Computed values

According to r2SCAN-L, Ta2VN3 (space group P-62c) has an E_form of -1.22 eV per atom.
At the PBEsol level, K2MgBr2I2 (space group I4/mmm) shows a G_H of 7.64 GPa, an E_VRH of 19.96 GPa, an elastic tensor component C11 of 35.38 GPa, an elastic tensor component C12 of 9.79 GPa, an elastic tensor component C13 of 8.97 GPa and an elastic tensor component C33 of 29.01 GPa.